Calculated properties

Within a learned potential, on a structure that the potential relaxed and DFT didn't, calcium copper beryllium oxide (Ca7Cu8BeO16) in No. 6 is found to have a volume after relaxation with a machine-learning interatomic potential instead of DFT of 11.47 A^3/atom, a MLIP formation energy (MLIP-relaxed structure, no DFT relaxation) of -1.938 eV/atom and a MLIP energy above competing phases (MLIP-relaxed structure, no DFT relaxation) of 87 meV/atom. Within HSE06, NaBa4B3N6 in No. 229 is found to have a calculated electronic band gap of 3.23 eV. Within r2SCAN, K3BaTcSb3F24 in No. 25 is found to have a V/N of 16.6 A^3/atom. Within r2SCAN+rVV10, CaMgCo2Si2 in P4/nmm is found to have an enthalpy of formation of -0.40 eV/atom. yttrium nickel bromide (Y5Ni2Br2) in No. 140 was studied in r2SCAN, where its enthalpy of formation equals -0.65 eV/atom. Mg2HfTiO6 in R3 was studied in r2SCAN+U, where its enthalpy of formation equals -3.37 eV/atom. Interstitial Cl in BeAl2SiN4 in I-4 was studied in r2SCAN, against HSE06's band edges, where its donor level below the CBM equals 0.69 eV and its trap depth of the deepest defect level, relative to the nearest band edge equals 1.18 eV. Ce3ON3 in No. 217 was studied in r2SCAN, where its largest atom-resolved magnetic moment equals 0.32 μB, its magnetisation μ0M equals 0.09 T, its abs((N_↑ − N_↓)/(N_↑ + N_↓)) at EF equals 100 % and its energy advantage of parallel spin alignment over the best alternative arrangement equals 6 meV per magnetic atom. Within r2SCAN, the Hf-Cd compound HfCd in No. 123 is found to have a bulk elastic modulus of 87 GPa. Within DD-r2SCANH with spin-orbit coupling, Zn3TeO4F4 in P2/m is found to have a DD-r²SCANH direct–fundamental gap difference Eg,dir − Eg of 0.00 eV. Within r2SCAN+rVV10, TlInTeO6 in No. 65 is found to have a crystallographic density Dx of 7.85 g/cm3, an energy relative to the most stable decomposition products of 43 meV/atom and an energy of cohesion of 4.03 eV/atom. strontium niobium selenide (SrNb2Se4) in No. 11 was studied in r2SCAN+rVV10, where its shear elastic modulus equals 30 GPa and its modulus of elasticity equals 79 GPa.